When intermetallic TiRuCoCu in #47 is calculated with DFT-LDA, the net magnetic moment is 0.31 μB per atom.
When intermetallic NbRhCo4 in #216 (↑↑ spin arrangement) is calculated with AM05, the net magnetic moment is 0.90 μB per atom.
When the titanium cobalt oxide Ti4CoO8 in #12 is calculated with GGA-PBEsol, the net magnetic moment is 0.08 μB per atom.
When intermetallic Fe2PtNi5 in #65 (+1% biaxial strain parallel to (001)) is calculated with WC, the net magnetic moment is 1.20 μB per atom.
We ran BLYP on intermetallic Mo4Fe in #87 and found that its net magnetic moment is 0.47 μB per atom.
When intermetallic Re4Fe2PtNi3 in #99 is calculated with r²SCAN, the net magnetic moment is 0.51 μB per atom.
We ran HSE on intermetallic CoNi4Al5 in #156 (under an applied pressure of 8 GPa) and found that its net magnetic moment is 0.23 μB per atom.
When Ca1 Fe1 O6 Sb2 in #146 is calculated with AK13, the net magnetic moment is 0.40 μB per atom.